According to r2SCAN+rVV10, Li2PtH6 (lithium hexahydridoplatinate(IV)) (space group #225) has a mean refractive index change per unit pressure of 20.80 10⁻³ per GPa, a stress-optical constant C_max of 5.62 per TPa, a highest AO figure of merit for longitudinal acoustic waves of 12.2 10⁻¹⁵ s³/kg and a Brillouin figure (n⁷p²/ρv)_max of 230 10⁻⁹ m² s/kg. According to r2SCAN+D4, titanium selenide (Ti5Se8) (space group #12) (remark: the magnetic order is undecided) has a largest local moment of 0.50 Bohr magnetons, a magnetic polarization J of 0.00 T, a magnitude of the spin polarization at the Fermi level of 0.0 % and an energy of the lowest non-ferromagnetic order relative to the ferromagnetic state of -3 meV per magnetic atom. At the r2SCAN+rVV10 with independent particles and HSE06's gap level, KGe3TaO9 (space group #188) (gap: HSE06, wavelength: 589, thickness: 500) shows a variation of the optical absorption onset with polarisation of 0.33 eV, an abs. coeff. (589 nm) of 0.00 per μm, a theoretical maximum solar cell efficiency for a film 500 nm thick of 0.0 %, a high-frequency dielectric constant ε_∞ in the independent-particle approximation of 2.94 and a ν_d of 42.8. According to evGW0, indium titanium tantalum oxide (InTiTaO6) (space group #102) has a theoretical electronic band gap of 4.40 eV. At the r²SCAN level, intermetallic SrAu4In2 (space group #139) shows a net spin moment of 0.00 μ_B/atom. At the an optimally tuned hybrid (PBE-based) level, Li2O (space group Fm-3m) shows a theoretical E_g^dir − E_g (optimally tuned hybrid) of 0.54 eV, a tuned short-range exact-exchange admixture of 34.8 % and a spread of the Wannier function used for tuning of 0.93 Å². According to r²SCAN, Pb2OF2 (space group #137) has a density of 8.08 g/cc, a formation energy with respect to competing phases of -12 meV/atom and a cohesive energy of the solid of 4.09 eV/atom. Measurements on it find a density of 8.16 g/cm³ (single crystal, measured density). At the the Bethe-Salpeter equation (on r2SCAN's bands) level, copper mercury aluminum bromide (CuHgAlBr6) (space group #5) shows an E_b^BSE (lowest singlet exciton) of 0.706 eV and an E(S_1) − E(T_1) of 55.0 meV.